Computed values

* Tc₂Ir₇C (technetium iridium carbide) (#187): time-dependent r2SCAN energy of the dominant peak in the electron energy-loss spectrum from time-dependent DFT 33.1 eV
* Th-U-Os compound ThUOs₄ (#216): time-dependent r2SCAN energy of the dominant peak in the electron energy-loss spectrum from time-dependent DFT 31.5 eV
* TiB (Pnma): time-dependent r2SCAN energy of the dominant peak in the electron energy-loss spectrum from time-dependent DFT 21.5 eV
* Tc₅Pt₄B₃ (technetium platinum boride) (#156): time-dependent LDA energy of the dominant peak in the electron energy-loss spectrum from time-dependent DFT 29.0 eV
* Re4RuAl2 (I4/mmm): time-dependent r2SCAN energy of the dominant peak in the electron energy-loss spectrum from time-dependent DFT 26.3 eV
* cubic KMgCl₃: time-dependent LDA energy of the dominant peak in the electron energy-loss spectrum from time-dependent DFT 21.9 eV
* Li₂EuGeS₄ (#121): time-dependent r2SCAN energy of the dominant peak in the electron energy-loss spectrum from time-dependent DFT 17.7 eV
* CsMgCl3 (P63/mmc): time-dependent LDA energy of the dominant peak in the electron energy-loss spectrum from time-dependent DFT 21.3 eV
* Cs₂LiInCl₆ (cesium lithium indium chloride) (#225): time-dependent LDA energy of the dominant peak in the electron energy-loss spectrum from time-dependent DFT 21.4 eV
* rhombohedral Al4C3 (R-3m): time-dependent r2SCAN energy of the dominant peak in the electron energy-loss spectrum from time-dependent DFT 19.6 eV
* Ir2BeAl (Fm-3m): time-dependent r2SCAN energy of the dominant peak in the electron energy-loss spectrum from time-dependent DFT 25.7 eV
* IrPtBeB₂ (iridium platinum beryllium boride) (#129): time-dependent LDA energy of the dominant peak in the electron energy-loss spectrum from time-dependent DFT 26.9 eV
* Hf-Ir-Ga compound HfIr₆Ga (#225): time-dependent LDA energy of the dominant peak in the electron energy-loss spectrum from time-dependent DFT 29.5 eV
* K₂CrCl₆ (potassium chromium chloride) (#139): time-dependent LDA energy of the dominant peak in the electron energy-loss spectrum from time-dependent DFT 23.5 eV
* Rb2TlAgCl6 (Fm-3m): time-dependent LDA energy of the dominant peak in the electron energy-loss spectrum from time-dependent DFT 22.8 eV
* CoPS₃ (#12): time-dependent r2SCAN energy of the dominant peak in the electron energy-loss spectrum from time-dependent DFT 20.8 eV
* BaSeCl₆ (#166): time-dependent LDA energy of the dominant peak in the electron energy-loss spectrum from time-dependent DFT 23.5 eV
* PbCl2-type BaCl₂: time-dependent LDA energy of the dominant peak in the electron energy-loss spectrum from time-dependent DFT 24.2 eV
* ScRu2Al (P4/mmm): time-dependent r2SCAN energy of the dominant peak in the electron energy-loss spectrum from time-dependent DFT 22.2 eV
* LiAcCl₄ (lithium actinium chloride) (#88): time-dependent LDA energy of the dominant peak in the electron energy-loss spectrum from time-dependent DFT 24.0 eV
* Tc-Os-Pt-Be compound TcOs₃Pt₂Be₂ (#99): time-dependent r2SCAN energy of the dominant peak in the electron energy-loss spectrum from time-dependent DFT 29.4 eV
* Cs₂LiCeCl₆ elpasolite: time-dependent LDA energy of the dominant peak in the electron energy-loss spectrum from time-dependent DFT 22.8 eV
* TcRuSi₂ (technetium ruthenium silicide) (#225): time-dependent LDA energy of the dominant peak in the electron energy-loss spectrum from time-dependent DFT 23.9 eV
* matlockite-type BaHCl: time-dependent LDA energy of the dominant peak in the electron energy-loss spectrum from time-dependent DFT 24.5 eV